## Be2Sn2As3P (space group C2), As vacancy, site 2a at 0 0.8 0, in the growth that favours it most
r²SCAN with HSE06 band edges results
formation energy with Fermi level in mid gap: 1.68 eV

## 3C-SiC (space group F-43m), Na on Si's site
r²SCAN with HSE06 band edges results
remark: further charges may be stable
zero phonon line (hole capture at charge -1): 1.82 eV
relaxation energy (hole capture at charge -1): 0.39 eV
mean phonon energy (hole capture at charge -1): 75 meV
lower bound on the Huang Rhys factor (hole capture at charge -1): 5.2
classical barrier to nonradiative capture (hole capture at charge -1): 1.29 eV
emission peak if radiative (hole capture at charge -1): 1.42 eV

## 2H-YCuO2 (space group P63/mmc), Mg on Cu's site, in the growth that favours it most
r²SCAN with HSE06 band edges results
formation energy with Fermi level in mid gap: 2.92 eV

## KPt2S3 (space group R-3m), F on S's site
r²SCAN with HSE06 band edges results
zero phonon line (electron capture at charge +1): 1.10 eV
relaxation energy (electron capture at charge +1): 0.48 eV
mean phonon energy (electron capture at charge +1): 24 meV
lower bound on the Huang Rhys factor (electron capture at charge +1): 20.3
classical barrier to nonradiative capture (electron capture at charge +1): 0.20 eV
emission peak if radiative (electron capture at charge +1): 0.62 eV

## AgCuAl2Se4 (space group I-42m), (103) surface, ending in half a plane of Ag over Se
r2SCAN results
outer atoms move out from slab middle (Ag): -0.83 Å

## (100) monoclinic Bi1 Se6 Sn3 surface (space group P2₁/m, #11), outermost layer Sn, subsurface Se, Se, Sn (out of SnSe), Se and Sn
r²SCAN+rVV10 results
work function: 4.54 eV

## AsS2 (space group P21), interstitial H, in the growth that favours it most
r²SCAN+rVV10 with HSE06 band edges results
remark: further charges may be stable
formation energy with Fermi level in mid gap: 1.19 eV

## (112̄0) wurtzite indium monoantimonide surface (space group P6₃mc, #186), outermost layer InSb, subsurface InSb, from the bulk band edges
HSE06 results
electron affinity: 4.33 eV
lab value: InSb (cubic, F-43m): electron affinity = 4.59 eV

## rhombohedral Ga1 In1 O6 Zn3 (space group R3m, #160), Li_Zn, 3a position with (x, y, z) = (0, 0, 0.12)
HSE06 results
transition level above valence band (+1/0): 0.40 eV
transition level below conduction band (+1/0): 2.39 eV
transition level above valence band (0/-1): 0.43 eV
transition level below conduction band (0/-1): 2.37 eV

## AgHg2BS4 (space group Pmn21), Ag vacancy
r²SCAN with HSE06 band edges results
remark: further charges may be stable
transition level above valence band (+3/+1): 0.25 eV
transition level below conduction band (+3/+1): 1.39 eV
transition level above valence band (+1/-1): 0.36 eV
transition level below conduction band (+1/-1): 1.28 eV

## ZnTe (space group F-43m), In migration by the vacancy mechanism, zinc-blende, on Zn's site, paired with a vacancy of Zn, charge -1
r2SCAN results
migration barrier (in all three dimensions): 1.41 eV
top of the highest hop in which the guest moves: 1.18 eV

## (011) orthorhombic B4 Mn2 Ta1 surface (space group Immm, #71), outermost layer Mn, subsurface B and, on the other side, outermost layer Ta, subsurface Mn
r2SCAN results
mean surface energy: 3.36 J/m²
mean tensile surface stress averaged over directions: 1.0 N/m